formula & symmetry & system & functional & remark & surface energy γ [J/m2] \\
\hline
Nb$_{4}$TiN$_{5}$ (110) surface & I4/mmm & 4.4 Å thick film & DFT (r2SCAN) & doubtful: it includes the strain energy of another functional's geometry & 1.30 \\
wilkmanite (Ni$_{3}$Se$_{4}$) & C2/m & (001) surface plane, 5.3 Å thick film & SevenNet-l3i5 (machine-learned potential) & - & 0.63 \\
MoGeSi (110) surface & I4mm & 9.2 Å thick film & PBE+D2 & doubtful: it includes the strain energy of another functional's geometry & 2.51 \\
InAlO$_{3}$ (10$\bar{1}$0) surface & P6$_{3}$/mmc & 8.5 Å thick film & PBEsol+D3 & doubtful: it includes the strain energy of another functional's geometry & 1.40 \\
Pb$_{5}$SSe$_{4}$ (110) surface & I4/mmm & 9.1 Å thick film & PET-OMat-S (machine-learned potential) & - & 0.21 \\
MnP-type NiSi (001) surface & - & 11.2 Å thick film & MACE-MPA-0 (machine-learned potential) & - & 1.89 \\
SnSi$_{2}$ (110) surface & I4$_{1}$/amd & 8.7 Å thick film & PET-OMAD-S (machine-learned potential) & - & 1.13 \\
W$_{3}$Mo (010) surface & Cmmm & 9.0 Å thick film & DFT (PBE) & - & 3.13 \\
TiIn (11$\bar{2}$0) surface & P$\bar{6}$m2 & 9.3 Å thick film & DFT (r2SCAN) & doubtful: it includes the strain energy of another functional's geometry & 1.06 \\
VW$_{2}$Si$_{6}$ (001) surface & Fmmm & 13.6 Å thick film & DFT (PBE) & - & 2.27 \\
w-BN (10$\bar{1}$0) surface & P6$_{3}$mc & 8.8 Å thick film & PET-OMat-S (machine-learned potential) & - & 2.05 \\
MgHgS2 & P4/mmm & (110) surface, 8.1 Å film & DFT (PBE) & - & 0.24 \\
L12 Fe$_{3}$Pt (111) surface & - & 6.4 Å thick film & PET-OMat-S (machine-learned potential) & - & 1.96 \\
MgCd$_{2}$Te$_{3}$ (11$\bar{2}$0) surface & P3m1 & 9.3 Å thick film & SevenNet-0 (machine-learned potential) & - & 0.21 \\
Pd$_{5}$Cu$_{2}$ (100) surface & C2/m & 16.4 Å thick film & MEAM (force field) & - & 1.34 \\
TiNiSi$_{2}$ (100) surface & Pmn2$_{1}$ & 7.6 Å thick film & PET-OMat-S (machine-learned potential) & - & 1.40 \\
thortveitite-type Cd$_{2}$As$_{2}$O$_{7}$ (110) surface & - & 5.5 Å thick film & r2SCAN+rVV10 & doubtful: it includes the strain energy of another functional's geometry & 0.81 \\
Si$_{3}$C$_{2}$Ge (100) surface & I$\bar{4}$m2 & 4.9 Å thick film & DFT (PBE) & doubtful: it includes the strain energy of another functional's geometry & 1.38 \\
ThCr2Si2-type ScCo$_{2}$Si$_{2}$ (100) surface & - & 5.6 Å thick film & PET-OMat-S (machine-learned potential) & - & 2.26 \\
HfSnS$_{4}$ (110) surface & Imma & 10.3 Å thick film & DFT (PBE) & doubtful: it includes the strain energy of another functional's geometry & 0.33 \\
CoPtNi (001) surface & P2/m & 6.4 Å thick film & vdW-DF-cx & doubtful: it includes the strain energy of another functional's geometry & 2.15 \\
Ag$_{2}$CuSn (010) surface & P2$_{1}$/m & 9.1 Å thick film & SevenNet-0 (machine-learned potential) & - & 0.65 \\
Ga$_{2}$Al$_{2}$N$_{3}$P (11$\bar{2}$0) surface & P3m1 & 5.0 Å thick film & DFT (PBE) & - & 1.05 \\
IrAl$_{3}$ (010) surface & C2/m & 8.7 Å thick film & SevenNet-l3i5 (machine-learned potential) & - & 1.40 \\